First-principles data

DFT-LDA run on NbMnPtAl (F-43m) finished: ΔEf = -0.37 eV atom⁻¹